HISS predicts that a Zr–O defect pair (Zr_{Si}–O_{i}) in low quartz (SiO2) (μ_tot(q = +2) = 2 μB, μ_tot(q = +1) = 1 μB) (remark: it has rearranged away from the named sites; one vibration describes it poorly; from an extrapolated curve; such values missed their lab check) has a S_HR in charge state +2, from the geometry of charge state +1 of 84.